Simulation summary

DFT (r2SCAN) gives CsKS [Pnma] (remark: doubtful) a directionally averaged hole effective mass (harmonic mean) of 1.891 m0. DFT-PBEsol gives TiCoBi [F-43m] (remark: without LO-TO splitting) a maximum zone-center phonon frequency (no LO-TO splitting) of 241 cm⁻¹. SCC-DFTB (tight binding) predicts that hexagonal diamond Si [P63/mmc] (-3.6% biaxial strain in the (11-20) plane) has a calculated smallest valence-to-conduction band gap at the same k-point of 1.394 eV. In the lab, unstrained Si (Fd-3m) shows a smallest direct gap of 3.48 eV. HSE06+D3 predicts that C4H4FN3O [P21/c] (at 2 GPa) has a calculated electronic band gap of 4.1 eV. MACE-MPA-0 (machine-learned potential) predicts that Sc2InGaO6 [R3] (remark: without LO-TO splitting) has a maximum zone-center phonon frequency (no LO-TO splitting) of 617 cm⁻¹. MS-PBEl gives Fe2MnPt [Fm-3m] a formation energy from the elements of -0.1 eV/atom. LAK gives FeB-type zirconium monogermanide an average DOS within approximately ±0.2 eV of the Fermi level of 0.215 states/eV per atom. DFT (r2SCAN) predicts that Zn2SSe [Cm] (-0.5% uniaxial strain along [100]) has a lattice parameter a of 14.41 Å, a b-axis length of 3.908 Å, a c of 6.752 Å, a density of 4.763 g/cm3, an average nearest-neighbor distance ⟨dNN⟩ of 2.366 Å and a minimum first-shell coordination distance d_min of S of 2.331 Å. hybrid DFT (HSE06) predicts that CdPbCl6 [R-3] has an average volume per atom of 27 Å³/atom. DFT (r2SCAN) gives GaAl2N2As [P3m1] (ε_biax = +1.5% in the (10-10) plane) a calculated electronic band gap of 0.0 eV. hybrid DFT (HSE06) predicts that CoPd2 [Cmcm] (spins parallel) has an average DOS within approximately ±0.4 eV of the Fermi level of 0.299 states/eV per atom, a spin polarization around the Fermi energy of -37.34 % and a max. atomic spin moment ms of 2.474 μB. hybrid DFT (HSE06) gives CdSnGePAs [P1] a formation energy from the elements of 0.0 eV/atom.